Simulation summary

Ni4La2Sb3As [P-4m2] / r2SCAN / reflectance at a wavelength of 450 nm: 41 % / reflectance at a wavelength of 550 nm: 49 % / reflectance at a wavelength of 633 nm: 49 % / reflectance at a wavelength of 650 nm: 49 %
CoCuRb2F6 [Cmmm] / r2SCAN+U / modulus of the copper nuclear quadrupole coupling e²Qq/h: 109 MHz / highest Cu NQR frequency: 59.0 MHz / principal EFG component V_zz at the Co site: 8.51 ×10²¹ V/m² / Co-site field-gradient asymmetry parameter: 0.72 / modulus of the cobalt nuclear quadrupole coupling e²Qq/h: 86.5 MHz / highest Co NQR frequency: 17.5 MHz
IrRh2O6 [P42/mnm] / r2SCAN / logarithmic derivative of the magnetic moment with respect to volume: 1.76 / modulus of hydrostatic compression: 270 GPa
GaIrNiTi [F-43m] / HSE06 / calculated energy band gap: 1.06 eV
V3Fe3C [Fd-3m] / r2SCAN / mean V Bader volume: 9.9 Å³ / mean Fe Bader volume: 13.0 Å³ / mean C Bader volume: 11.2 Å³
BaZnC2O6 [R-3] / r2SCAN / K/μ: 3.03 / speed of longitudinal sound waves: 5.20 km s⁻¹ / transverse elastic wave velocity v_t: 2.49 km s⁻¹ / Debye velocity: 2.80 km s⁻¹ / T_D: 360 K / κ_min: 1.1 W/(m K)
Mg3Rb2GeP4 [C222] / r2SCAN+rVV10 / electron effective mass along the a axis: 0.33 m₀ / electron effective mass m_e* along the c direction: 0.34 m₀ / electron mass parallel to the b-axis: 9.7 m₀
Ir3HfBa4O12 [R-3m] / r2SCAN / volume: 14.1 Å^3/atom
BaMgIn2Ga [I-4m2] / r2SCAN / mean Ba Bader volume: 29.3 Å³ / mean Mg Bader volume: 9.2 Å³ / mean In Bader volume: 36.5 Å³ / mean Ga Bader volume: 27.5 Å³
Ta4GdO12 [Pm] / HSE06 / calculated minimum direct band gap: 1.57 eV / calculated fundamental gap including spin–orbit effects: 1.50 eV
Al5Rh6Si [Immm] / r2SCAN / CIE 1976 lightness: 72 / CIELAB a*: 4 / CIELAB b*: 4 / C* value in CIELAB color space: 5
Pd5Mg2Te [Pbam] / r2SCAN / CIE 1976 lightness: 81 / CIELAB a*: -2 / CIELAB b*: 5 / C* value in CIELAB color space: 6
GaNbLa [P4/nmm] / r2SCAN / CIE 1976 lightness: 77 / CIELAB a*: 0.00 / CIELAB b*: -3 / C* value in CIELAB color space: 3
Cu3PO4 [P-3m1] / r2SCAN / ρ: 5.22 g/cc
Ir3Ta2Ti [Cmmm] / r2SCAN / principal EFG component V_zz at the Ti site: 0.75 ×10²¹ V/m² / Ti-site field-gradient asymmetry parameter: 0.17 / modulus of the titanium nuclear quadrupole coupling e²Qq/h: 4.46 MHz / highest Ti NQR frequency: 0.953 MHz
hilgardite-1A (Ca2B5O9Cl·H2O) [P1] / r2SCAN / E(VB) − E(VB−1): 0.17 eV
Sc3ZrIn [C2/m] / r2SCAN / n(Sc 3d) per atom summed over filled states: 1.8 / E_F-referenced center of mass of the occupied Sc 3d partial DOS: -1.08 eV / n(Zr 4d) per atom summed over filled states: 3.2 / E_F-referenced center of mass of the occupied Zr 4d partial DOS: -1.09 eV / n(In 5s) per atom summed over filled states: 1.3 / E_F-referenced center of mass of the occupied In 5s partial DOS: -5.75 eV
Nb12VSn3 [Pmmm] / r2SCAN / bulk resistivity times mean free path along the axis where the product is largest: 19.3 ×10⁻¹⁶ Ω m² / current spin polarisation P: 6 %
C8H21Cl2NOPdS2 [P-1] / r2SCAN+rVV10 / effective mass of electrons: 32.00 m₀
Al2MgCl8 [C2/c] / r2SCAN+rVV10 shifted to the HSE06 gap / static index of refraction (electronic only): 1.67 / electronic dielectric constant: 2.79 / n at 589 nm: 1.69 / optical birefringence (λ → ∞): 0.016 / 589 nm birefringence: 0.018 / Abbe number: 51
Ta2CoO6 [P321] / r2SCAN+U / stiffness coefficient c11: 340 GPa / stiffness coefficient c12: 153 GPa / stiffness coefficient c13: 168 GPa / stiffness coefficient c33: 344 GPa / stiffness coefficient c44: 131 GPa / stiffness coefficient c14: 0.6 GPa
Al3CuY3 [C2/m] / r2SCAN / mean Y Bader volume: 18.1 Å³ / mean Cu Bader volume: 25.3 Å³ / mean Al Bader volume: 26.7 Å³
MoNaFr2F6 [Fm-3m] / HSE06 / calculated energy band gap: 4.52 eV
ZnRb3Cs3F8 [R-3m] / r2SCAN / d_NN(Zn–F): 2.09 Å / d_NN(Rb–F): 2.74 Å / d_NN(Cs–F): 2.90 Å
Fe3MoZr2 [R-3m] / r2SCAN / n(Zr 4d) per atom summed over filled states: 3.2 / E_F-referenced center of mass of the occupied Zr 4d partial DOS: -2.01 eV / n(Mo 4d) per atom summed over filled states: 5.5 / E_F-referenced center of mass of the occupied Mo 4d partial DOS: -2.36 eV / n(Fe 3d) per atom summed over filled states: 6.7 / E_F-referenced center of mass of the occupied Fe 3d partial DOS: -2.68 eV
PtAuSb4 [P21/c] / r2SCAN / reflectance at a wavelength of 450 nm: 61 % / reflectance at a wavelength of 550 nm: 59 % / reflectance at a wavelength of 633 nm: 59 % / reflectance at a wavelength of 650 nm: 59 %
GaLiFr2F6 [P-3m1] / r2SCAN / formation enthalpy: -3.05 eV atom⁻¹
HoB12H12 [C2/c] / r2SCAN / hole DOS effective mass: 8.5 m₀ / valence-band effective DOS at 300 K: 6.2e+20 per cm³
Ca5Pb3 [P63/mcm] / r2SCAN / CIE 1976 lightness: 74 / CIELAB a*: -3 / CIELAB b*: -3 / C* value in CIELAB color space: 4
Ag3Pd2Ba3 [Cmcm] / r2SCAN / formation enthalpy: -0.40 eV atom⁻¹
Y4LaSb5 [Immm] / r2SCAN+rVV10 / imaginary part of the interband dielectric function at 0.5 eV: 1.3 / imaginary part of the interband dielectric function at 0.75 eV: 2.6 / imaginary part of the interband dielectric function at 1 eV: 10 / imaginary part of the interband dielectric function at 1.25 eV: 15 / imaginary part of the interband dielectric function at 1.5 eV: 13 / imaginary part of the interband dielectric function at 2 eV: 11
TcAg2NaCl8 [P2/m] / r2SCAN+rVV10 / volume: 23.5 Å^3/atom